Calculated properties

amorphous In-Ga-Zn oxide (In:Ga:Zn = 1:3:6), O atom (neighbours Ga at 1.85 Å (which has 4 O), Ga at 1.85 Å (4 O), Zn at 2.02 Å (3 O); 3.46 Å from the defect) at an O vacancy (charge 0; the missing O was bonded to 1 Ga and 2 Zn; nearest metals Ga at 1.5 Å, Zn at 1.6 Å, Zn at 2.6 Å, Ga at 2.9 Å and Zn at 3.7 Å), 1 eV broadening, energy scale calibrated to ZnO's measured peak by r2SCAN with a full core hole (remark: such values missed their lab check; a learned potential made the glass; includes a lasting rearrangement of the glass) => onset of the O K-edge absorption (where the cross-section reaches 0.25 Mb) 532.32 eV, centroid of the O K-edge absorption (over 528 to 548 eV) 538.79 eV, peak energy of the O K-edge absorption (1st of 4 peaks) 534.5 eV, peak energy of the O K-edge absorption (2nd of 4 peaks) 537.4 eV, peak energy of the O K-edge absorption (3rd of 4 peaks) 542.7 eV, peak energy of the O K-edge absorption (4th of 4 peaks) 547.2 eV
cleavage of one Al–Cl bond in adsorbed Al(CH₃CH(CH₂)CH₃)Cl₂ to give adsorbed Al(CH₃CH(CH₂)CH₃)Cl and Cl on Al-terminated Al₃Ti(110) by rev-vdW-DF2 => Al-Cl distance in the transition state (breaking bond) 3.25 Å, magnitude of the transition state's imaginary frequency (rigid slab) 63 cm-1, net Bader charge on the adsorbate in the transition state -1.34 e, zero-point correction to the forward barrier -0.01 eV
atomic Zn on Ru(0001) by r2SCAN+rVV10//rev-vdW-DF2 (remark: the same calculation in rev-vdW-DF2 missed its lab check on binding energies) => harmonic free energy of adsorption at 10 Pa (200 °C) -1.11 eV, harmonic free energy of adsorption at 10 Pa (300 °C) -0.91 eV, harmonic free energy of adsorption at 10 Pa (400 °C) -0.71 eV
the aqueous equilibrium [Ge(HO2)2(OH)4]²⁻ + H2O2 ⇌ [Ge(HO2)3(OH)3]²⁻ + H2O, ligand, in any protonation state: peroxide by ωB97M-V/SMD//B3LYP-D4 with 12 explicit outer waters plus a DLPNO-CCSD(T) correction found without them (remark: not checked against measurements, and ωB97M-V/SMD's mean absolute error on binding constants is 1.8 log units) => log10 of the equilibrium constant at 25 °C -1.0
Tm-substituted polar orthorhombic HfO₂ with Tm on 12.5% of cation sites and 3.12% of the O sites vacant to compensate it, zero stress, single Hf₂₈Tm₄O₆₂ SQS, single domain, axis 1 ∥ long axis, axis 3 ∥ P (fluorite reference) by r2SCAN (remark: not checked against measurements) => piezoelectric constant d33 -0.7 pm/V, piezoelectric constant d31 0.0 pm/V, piezoelectric constant d32 -2.5 pm/V, piezoelectric constant d15 1.7 pm/V, piezoelectric constant d24 8.1 pm/V, piezoelectric constant d33,f of a clamped film (along c) -1.50 pm/V
clean α-Al₂O₃(0001) slab, surface Al atom (bonded to 3 O, and to C of the adsorbate; 0.6 Å above the adsorbate-free surface's top heavy atom) beside reacted AlHMe2 (split into CH3Al (on O), H (on Al) and CH3 (on Al)), surface coverage 0.73 nm⁻² by PBEsol ΔSCF on r2SCAN+rVV10 geometries (remark: its lab check passed, but had no case like this; its calibration, in a metal, may not carry over; other products may be lower) => core-level Al 2p3/2 binding energy (from the vacuum level of the adsorbate-free surface, calibrated to one measured line) 77.51 eV
monoclinic HfF₄ by optB88-vdW//rev-vdW-DF2 (remark: not checked against measurements; has imaginary modes) => formation energy -3.94 eV per atom [experiment: formation enthalpy -461.4 kcal/mol (monoclinic, 298 K)]
OH-terminated α-cristobalite SiO₂(101) bearing 4.9 single Si–OH groups per square nanometer, C atom (in CHCl3MoO2; bonded to H and 2 O) of the adsorbed product of the step O-MoCl4* + HCOOH → O-MoCl3(O2CH)* + HCl (earlier: MoCl5 binds at O-H and loses Cl as HCl), surface coverage 0.61 nm⁻² by r2SCAN+rVV10 (remark: the product may have lower forms) => bond length C-H 1.09 Å, shortest bond length C-O 1.25 Å, longest bond length C-O 1.27 Å, height above the adsorbate-free surface's top heavy atom 2.4 Å